crystal & symmetry & case & method & result \\
\hline
Ho$_4$NiGa$_{12}$ & #229 & (110)-oriented surface, top layer 2 Ga, then Ho$_2$Ga$_2$ & r2SCAN & work function 4.00 eV \\
Cd$_2$ZnO$_3$ & #44 & oxygen self-interstitial & r2SCAN with HSE06 band edges & transition level above valence band (+1/0) 0.62 eV; transition level below conduction band (+1/0) 0.64 eV \\
α-quartz GeO2 & P3121 & Ga on Ge's site & r2SCAN with HSE06 band edges & transition level above valence band (0/-1) 2.24 eV; transition level below conduction band (0/-1) 3.23 eV \\
BaSe2O5 & P21/c & - & r2SCAN & formation energy -1.59 eV per atom \\